{"formula": "In3Al2P2Bi3", "sg": "R3m", "xc": "LDA", "calculated bandgap energy [eV]": 0.00}